[r²SCAN] GdFeC2 [Amm2], (010) surface, 13.5 Å film: vacuum work function = 4.24 eV
[r2SCAN+SOC] BaCaPt [P4/nmm], (101) surface, 12.2 Å film: vacuum work function = 2.96 eV
[HSE06] AuY2Si2 [P4/mbm], (100) slab, thickness t = 6.8 Å: vacuum work function = 3.15 eV
[LDA] InSc4GeC2 [P-6m2], (11-20) slab, thickness t = 4.9 Å: vacuum work function = 3.40 eV
[r²SCAN] Zr4C2TeSe [P-6m2], (11-20) slab, thickness t = 8.7 Å: vacuum work function = 3.70 eV
[vdW-DF2] Sn3Se4 [C2/m], (001) slab, thickness t = 12.4 Å: vacuum work function = 5.00 eV
[PBEsol] YNiSn [P-62m], (10-10) surface, 12.5 Å film: vacuum work function = 3.35 eV
[HSE06] Sn4CuCo [P4/mmm], (101) slab, thickness t = 3.6 Å (remark: doubtful: the cells may be in different spin or electronic states, so their differences needn't come from the stated change): vacuum work function = 4.21 eV
[MS0] SrBa [P-3m1], (10-10) slab, thickness t = 3.7 Å: vacuum work function = 2.34 eV
[PBEsol] CrHfP, (001)-oriented film, approximately 8 Å thick, with Fe on the outermost Hf sites (remark: doubtful): vacuum work function = 4.53 eV
[r²SCAN] Sc3ZnN [Cmcm], (110) surface, 9.4 Å film: vacuum work function = 3.02 eV
[LDA] Mo3Ti4 [C2/m], (001) slab, thickness t = 10.4 Å: vacuum work function = 4.13 eV